We ran r2SCAN on r2SCAN+rVV10 geometries on a free-standing (-111) slab of monoclinic (P21/c) ZrO₂ with 6 cation layers (bare, doped with 1 Si for Zr per 44 Å² cell, dopants in the second cation layer) (remark: not checked against measurements) and found that its dissolution energy of SiO2 (α-cristobalite) with formation of monoclinic ZrO₂ is 2.080 eV per Si and its change in vacuum-level discontinuity on dopant incorporation (surface near the dopants minus remote surface) is -0.14 eV.

We ran LDA on r2SCAN+rVV10 geometries on a free-standing (001) slab of monoclinic (P21/c) HfO₂ with 6 cation layers (2×1 cell, bare, doped with 1 Si for Hf per 53 Å² cell, dopants in the outermost cation layer) (remark: not checked against measurements; includes a lasting rearrangement of the host) and found that its dissolution energy of SiO2 (α-cristobalite) with formation of monoclinic HfO₂ is -0.532 eV per Si and its change in vacuum-level discontinuity on dopant incorporation (surface near the dopants minus remote surface) is 0.75 eV.

When a T-phase (P42/nmc) Hf₀.₅Zr₀.₅O₂ (101) film with 6 layers of metal ions and vacuum on both sides (indexed on a 3.6 × 3.6 × 5.2 Å cell, Hf and Zr in alternate planes, bare, doped with 1 Si for Hf per 45 Å² cell, dopants in the second cation layer) is calculated with one-shot HSE06 on r2SCAN+rVV10 orbitals and geometries (remark: not checked against measurements), the dissolution energy of SiO2 (α-cristobalite) with formation of monoclinic HfO₂ is 0.810 eV per Si.